{"compound": "monoclinic HfZr2TiO8", "space_group": "Pm, No. 6", "system": "-1% biaxial strain in the (010) plane", "method": "MACE-MPA-0 (machine-learned potential)", "energy relative to the unstrained cell [meV/atom]": 2.048, "mean in-plane stress, positive in tension [GPa]": -2.836}